First-principles data

According to HSE06, a Pd dopant on a Ga site in zinc-blende gallium monoarsenide (remark: a charge may not be stable; a lower state may be missing) has a zero phonon line (electron capture at charge 0) of 0.76 eV, a relaxation energy (electron capture at charge 0) of 0.20 eV, a mean phonon energy (electron capture at charge 0) of 20 meV, a lower bound on the Huang Rhys factor (electron capture at charge 0) of 9.6, a classical barrier to nonradiative capture (electron capture at charge 0) of 0.41 eV and an emission peak if radiative (electron capture at charge 0) of 0.56 eV.
According to r²SCAN, an O atom (bonded to 2 In, 1 Ga and 1 Zn; 2.98 Å from the defect) at an O vacancy holding one H (charge +1; as H on metal; the missing O was bonded to 1 In, 1 Ga and 2 Zn; nearest metals Zn at 2.0 Å, Zn at 2.0 Å, In at 2.2 Å, Ga at 2.5 Å and Zn at 3.4 Å) in amorphous In-Ga-Zn-O (In:Ga:Zn = 1:1:2) (remark: not checked against measurements; a learned potential made the glass; without the cell's charged background, about 0.2 eV higher per unit of positive charge; with the core hole its sign may differ) has an initial-state O 1s binding-energy shift (relative to its element's mean in the defect-free film) of 0.65 eV and an initial-state O 1s binding-energy shift (relative to the same atom without the defect) of 0.21 eV.
At the r2SCAN with HSE06 band edges level, a B dopant on an O site in magnesium aluminium oxide spinel in Fd-3m (in the growth that favours it most, with chemical potentials relative to the elements of -0.19 eV for B and -5.61 eV for O) (remark: an unsure finite-size correction; not checked against measurements) shows a formation energy with Fermi level at valence band top (charge +5) of -10.92 eV, a formation energy with Fermi level at valence band top (charge +4) of -7.79 eV, a formation energy with Fermi level at valence band top (charge +3) of -6.14 eV, a formation energy with Fermi level at valence band top (charge -3) of 24.60 eV and a formation energy with Fermi level in mid gap of 4.63 eV.
According to HSE06 on r2SCAN geometries, an O atom (bonded to 2 Ga and 2 Zn; 2.43 Å from the defect) at interstitial H (charge -1; as H on metal; nearest metals Zn at 1.7 Å, Ga at 1.8 Å, Zn at 2.7 Å, Ga at 2.9 Å and Zn at 3.0 Å) in amorphous InGaZnO4 (remark: such values missed their lab check; a learned potential made the glass; usually not the lowest form at this charge) has a quadrupole coupling C_Q of ¹⁷O of -3.79 MHz.